DFT results

compound; system; functional; remark; Zr 3d5/2 relative binding energy (substrate line set to zero) [eV]
pristine monoclinic ZrO2(-111); "surface Zr atom (bonded to 6 O and H; 0.9 Å below the adsorbate-free surface's top heavy atom) beside intact adsorbed SiH3(NiPr2), adsorbed at a surface density of 0.75 × 10¹⁴ per cm²"; PBEsol ΔSCF on r2SCAN+rVV10 geometries; "its lab check passed, but had no case like this; less sure for a transition metal in a compound"; -0.40